First-principles data

DFT-r2SCAN gives rhombohedral TiNaO2 (space group No. 160) a density of states within about 0.4 eV of the Fermi level of 0.483 states/eV per atom.
DFT-PBEsol predicts that monoclinic ordered Ga0.5Al0.5As0.75P0.25 (space group No. 6) has a lattice constant a of 6.520 Å, a lattice constant b of 3.965 Å, a lattice constant c of 6.853 Å and a β of the conventional cell of 90.03 °.
DFT-r2SCAN gives a zinc substitutional on lithium (Zn_{Li}) (site 1 of 2) in rhombohedral ZrLi2TeO6 (space group No. 146) (site fraction 1/8) a lattice constant a of 5.188 Å, a lattice constant c of 14.00 Å, a mean distance from the doped site to its 3 nearest neighbours of 1.988 Å and a change in volume per atom of 1.794 %.
HSE06@PBE gives monoclinic ordered Mg0.2Cd0.8S0.2Te0.8 (space group No. 8) a theoretical widest gap near the Fermi level of 1.565 eV and a theoretical gap between filled and empty levels of 1.565 eV.